Simulation summary

a single Sb adatom on bare InP(110), unreacted with the surface; r²SCAN+rVV10 (remark: this method missed its lab check); binding energy relative to the free atom (positive = bound): 2.02 eV
single adsorbed Co atom on α-cristobalite SiO₂(101) with 4.9 Cl per nm² of surface, non-reacted adsorption configuration; r²SCAN+rVV10 (remark: this method missed its lab check; an atom lies within the surface; rests on an intact structure that is metastable against reacting with the surface); binding energy relative to the free atom (positive = bound): 0.76 eV